Simulation summary

bare Ir(111) slab, surface Ir atom (bonded to 9 Ir, and to S of the adsorbate; 0.1 Å above the adsorbate-free surface's top heavy atom; one of 3 alike) beside reacted COS (split into CO (on Ir) and S (on Ir)), at a coverage of 0.98/nm² by r²SCAN on r²SCAN+rVV10 geometries (remark: other products may be lower) → Bader charge on Ir in the ground state 0.02 e, final-state Bader charge of Ir, including the core-hole charge -0.13 e, initial-state Ir 4f7/2 CLS range over like atoms (max − min) 0.06 eV